Simulation summary

Compound  Space group  System  Functional  Remark  Result
Ge1 O8 Si1 Sn2  Pmmm, No. 47  -  r2SCAN  -  hole effective mass (harmonic mean over directions) 1.738 m_e; Hill-averaged shear modulus GH 117.2 GPa; polycrystalline Young's modulus (Hill) 301.5 GPa; Hill-averaged Poisson ratio 0.286; longitudinal sound velocity vl (polycrystalline) 7.958 km s⁻¹; transverse elastic wave velocity in the polycrystal 4.354 km s⁻¹
Pt1 S4 Sn1  Imma, No. 74  -  PBEsol  -  hole effective mass (harmonic mean over directions) 0.633 m_e
Zn5S4Te  I-4m2  -  AM05  doubtful: the pseudopotential, basis or grid may have caused an error  hole effective mass (harmonic mean over directions) 0.427 m_e
Sc2GaAlS6  R3  -  PBE  -  hole effective mass (harmonic mean over directions) 0.673 m_e
Al5 N6 Y1  P2/m, No. 10  -  PBEsol  -  hole effective mass (harmonic mean over directions) 0.514 m_e
SiCO4  C2221  -  r2SCAN  -  hole effective mass (harmonic mean over directions) 1.984 m_e
In2Al4As3P3  P3m1  -  PBEsol  -  hole effective mass (harmonic mean over directions) 0.237 m_e; formation energy referenced to the P3m1 phases of InAl2As3 and InAl2P3 13.64 meV per atom
Bi1 Sb1 Te3  C2/m, No. 12  2D slab, 1-layer  r2SCAN+D3(BJ)  doubtful  hole effective mass (harmonic mean over directions) 0.261 m_e